DFT results

* gas-phase reaction Ti(hmds)(OMe)3 → Ti(OMe)3 + hmds, hmds: bis(trimethylsilyl)amido: PBE0-D3(BJ) (remark: not checked against measurements) DH_298 (bond dissociation enthalpy) 363.9 kJ mol⁻¹, reaction entropy at 298 K and 1 bar 257 J/(mol K)
* PSG with a 1:8 P:Si atomic ratio (modeled as Si32P4O74), reaction P=O + HF → P(F)-OH of one molecule with one P=O bond, at one 1.45 Å bond picked for a low product, with the attacked P bonded to 4 O, and the double bond's O to 1 P: transition-state theory on r²SCAN+rVV10 (remark: not checked against measurements; the glass is a bond-switching model; may be several orders of magnitude too high; no tunnelling or back reaction) decadic logarithm of the rate coefficient in s⁻¹ for a molecule in the site neighbouring the bond at 25 °C -4.2, log₁₀ of the pseudo-first-order rate constant per bond in s⁻¹, in equilibrium with gas at 1 bar and 25 °C -4.2
* Cl-terminated Si(001)-(2×1), reaction PH3(g) + Cl* → PH2* + HCl(g) (exchange with a surface group; the two bonds swap partners) at a surface Si atom, surface supercell of 2.36 nm²: transition-state theory on rev-vdW-DF2//r²SCAN+rVV10 (remark: not checked against measurements) common logarithm of the barrier-crossing frequency per free site, in s⁻¹, from the gas at 1 Torr and 400 °C -3.8, common logarithm of the barrier-crossing frequency per free site, in s⁻¹, from the gas at 1 Torr and 600 °C -2.4, common logarithm of the barrier-crossing frequency per free site, in s⁻¹, from the gas at 1 Torr and 800 °C -1.4, common logarithm of the barrier-crossing frequency per free site, in s⁻¹, from the gas at 1 Torr and 1000 °C -0.7
* gaseous CHF2I, name: difluoroiodomethane: CCSD(T)//ωB97X-D3(BJ) (remark: not checked against measurements) EA (adiabatic, anion made up of loosely associated fragments) 1.15 eV, negative-ion vertical detachment energy (ion made up of loosely held fragments) 3.39 eV
* substitutional nitrogen impurity (N_O) in amorphous In-Ga-Zn-O of composition In:Ga:Zn = 10:1:1, site: O, original coordination: 2 Ga (1.84, 1.86 Å) + 1 Zn (1.94 Å), Fermi level: CBM, reference states: ½N2 and ½O2: r2SCAN (remark: a learned potential made the glass; not checked against measurements, and a related check on crystals missed; one site in one model; includes a lasting rearrangement of the glass) E_f (q = +1) 4.10 eV, E_f (q = -1) 4.39 eV
* intermediate in the gas-phase exchange of ligands between TiCl4 and BH3 to give TiHCl3 and BH2Cl, 2S+1 = 1, both reactant-side and product-side bonds present: PW6B95-D3(BJ)//ωB97X-D3(BJ) (remark: not checked against measurements) relative enthalpy ΔH at 298 K (isolated reactants taken as zero) -69.5 kJ mol⁻¹
* gaseous In(OH2), name: aquaindium: B2GP-PLYP-D3(BJ)//ωB97X-D3(BJ) (remark: not checked against measurements) IE_v 5.01 eV, adiabatic IP 4.98 eV, EA (adiabatic, anion made up of loosely associated fragments) 0.44 eV, negative-ion vertical detachment energy (ion made up of loosely held fragments) 0.56 eV
* gas-phase dissociative ionization e⁻ + Hmmp → CH3OCH2C(CH3)2 + OH⁺ + 2 e⁻, parent molecule: 1-methoxy-2-methyl-2-propanol: CCSD(T)//ωB97X-D3(BJ) thermodynamic energy threshold E_thr at 0 K 17.10 eV